Calculated properties

Q: What does r2SCAN give for NiPt2Zn3 [P-3m1, No. 164]?
A: The total magnetic moment per atom is 0.00 μ_B/atom.